Computed values

Compound, Symmetry, Method, Result, observed
Mg₈Mn₃O₁₁, "R3̄m, no. 166", r²SCAN+U, density ρ 4.14 g/cc; energy above the lowest-energy combination of other phases 14 meV per atom, -
Ca₂Zr₃O₈, "Pm, no. 6", r²SCAN, density ρ 4.72 g/cc; energy above the lowest-energy combination of other phases 49 meV per atom; E_coh 6.96 eV atom⁻¹, -
Bi₂F₉, "R3̄, no. 148", r²SCAN+rVV10, density ρ 3.58 g/cc; energy above the lowest-energy combination of other phases 67 meV per atom; E_coh 3.23 eV atom⁻¹, -
NaMnF₄, "P2/c, no. 13", r²SCAN, density ρ 3.35 g/cc; E_coh 4.24 eV atom⁻¹, -
SrPr₃IrP₃, "R3̄m, no. 166", GGA-PBEsol, density ρ 6.04 g/cc; N(E_F) 0.39 per eV per atom, -
CaMgCoH5, P4/nmm, r²SCAN, density ρ 2.87 g/cc; energy above the lowest-energy combination of other phases 20 meV per atom; E_coh 2.95 eV atom⁻¹, -
Ta6Fe7, R-3m, GGA-PBE, density ρ 13.42 g/cc; energy above the lowest-energy combination of other phases -11 meV per atom; E_coh 6.62 eV atom⁻¹; N(E_F) 0.84 per eV per atom, -
Ti₃W₂Si₃, "P6₃/mcm, no. 193", GGA-PBE, density ρ 8.08 g/cc; energy above the lowest-energy combination of other phases 30 meV per atom; E_coh 6.36 eV atom⁻¹; N(E_F) 0.54 per eV per atom, -
A15 V3Si, Pm-3n, GGA-PBE, density ρ 5.78 g/cc; energy above the lowest-energy combination of other phases -74 meV per atom; E_coh 5.64 eV atom⁻¹; N(E_F) 1.91 per eV per atom, density = 5.67 g/cm³ (X-ray)
titanium(IV) nitride, "I4/mmm, no. 139", r²SCAN, density ρ 4.62 g/cc; E_coh 6.25 eV atom⁻¹; N(E_F) 0.21 per eV per atom, -
GdTl₄SbTe₂, "I4/mcm, no. 140", r²SCAN, density ρ 8.81 g/cc; E_coh 2.97 eV atom⁻¹; N(E_F) 0.04 per eV per atom, -
CaI2, P42/m, r²SCAN, density ρ 2.76 g/cc; E_coh 3.38 eV atom⁻¹, "CaI2 (P-3m1): density = 3.96 g/cm³ (288 to 298 K), cohesive energy = 3.18 eV per atom (heats of formation)"